DFT results

| Compound | Case | Theory | Remark | Vibrational frequency in the harmonic approximation [cm^-1] |
|---|---|---|---|---|
| α-cristobalite SiO2(101) slab bearing 4.9 single silanols (≡Si-OH) per square nanometer of surface | band of the bend of OH bonded to Hf and Sn (mixed with the Sn-O stretch of OH bonded to Hf and Sn; the lower in wavenumber of 2 such; one mode per cell) at the reacting site after the step Sn-O-H* + HfCl4 → Sn-O-HfCl3* + HCl (earlier: SnCl4 binds at O-H and loses Cl as HCl, then H2O replaces the grafted group's Cl with OH, releasing HCl (three times)), A_cell = 1.6 nm² | r²SCAN+rVV10 | such values missed their lab check in r2SCAN+rVV10; the product may have lower forms; less sure, as it couples to atoms that were held | 445 |